First-principles data

Crystal & System & Theory & Remark & Result \\
\hline
oxygen vacancy in amorphous InGaZnO$_{4}$ & N = 168 atoms, sample 7 & HISS + transition-state theory with r²SCAN prefactors & a learned potential made the glass; not checked against measurements; corrected for the glass's own relaxation & Arrhenius pre-exponential of the diffusivity as log10(D$_{0}$ in cm²/s), q = +2, T = 100–400 °C -0.3 \\
H_i defect in amorphous In-Zn oxide, cation ratio In:Zn = 1:5 & N = 150 atoms, sample 2 & DD-PBE0 + transition-state theory with r²SCAN prefactors & a learned potential made the glass; the activation energy is too high, to judge by measurements & Arrhenius pre-exponential of the diffusivity as log10(D$_{0}$ in cm²/s), q = +1, T = 100–400 °C -1.0 \\
H_i defect in amorphous In-Zn oxide, cation ratio In:Zn = 1:3 & N = 153 atoms, sample 4 & HSE06 + transition-state theory with r²SCAN prefactors & a learned potential made the glass; the activation energy is too high, to judge by measurements & Arrhenius pre-exponential of the diffusivity as log10(D$_{0}$ in cm²/s), q = +1, T = 100–400 °C -1.4 \\
H interstitial in 10:1:1 (In:Ga:Zn) amorphous In-Ga-Zn oxide & N = 177 atoms, sample 6 & DD-PBE0 + transition-state theory with r²SCAN prefactors & a learned potential made the glass; the activation energy is too high, to judge by measurements & Arrhenius pre-exponential of the diffusivity as log10(D$_{0}$ in cm²/s), q = +1, T = 100–400 °C -1.6 \\
H interstitial in 2:3:1 (In:Ga:Zn) amorphous In-Ga-Zn oxide & N = 174 atoms, sample 1 & HSE06 + transition-state theory with r²SCAN prefactors & a learned potential made the glass; the activation energy is too high, to judge by measurements & Arrhenius pre-exponential of the diffusivity as log10(D$_{0}$ in cm²/s), q = +1, T = 100–400 °C -0.8 \\
O-site vacancy in 1:1 In:Zn amorphous oxide (cation atomic ratio) & N = 162 atoms, sample 3 & HISS + transition-state theory with r²SCAN prefactors & a learned potential made the glass; not checked against measurements; corrected for the glass's own relaxation & Arrhenius pre-exponential of the diffusivity as log10(D$_{0}$ in cm²/s), q = +2, T = 100–400 °C -2.4 \\
interstitial H in amorphous Ga-Zn oxide (Ga:Zn = 5:1) & 174-atom sample no. 4 & r²SCAN + transition-state theory & a learned potential made the glass; the activation energy is too high, to judge by measurements & Arrhenius pre-exponential of the diffusivity as log10(D$_{0}$ in cm²/s), q = +1, T = 100–400 °C -1.0 \\
an O vacancy in amorphous In-Ga-Zn oxide (In:Ga:Zn = 5:1:6) & 162-atom sample no. 2 & HSE06 (relaxed in HSE06) + transition-state theory with r²SCAN prefactors & a learned potential made the glass; not checked against measurements; corrected for the glass's own relaxation & Arrhenius pre-exponential of the diffusivity as log10(D$_{0}$ in cm²/s), q = +2, T = 100–400 °C -0.1 \\
O-site vacancy in 1:2 In:Ga amorphous oxide (cation atomic ratio) & N = 180 atoms, sample 3 & r²SCAN + transition-state theory & a learned potential made the glass; not checked against measurements & Arrhenius pre-exponential of the diffusivity as log10(D$_{0}$ in cm²/s), q = +2, T = 100–400 °C -0.7 \\